Task: estimate the CCSD(T)//ωB97X-D3(BJ) result for the gas-phase dissociative ionization e⁻ + AlMe2(OMe) → AlMe2 + OCH3⁺ (rearranged) + 2 e⁻ (remark: not checked against measurements).
Answer: thermochemical threshold E_th(0 K) 12.23 eV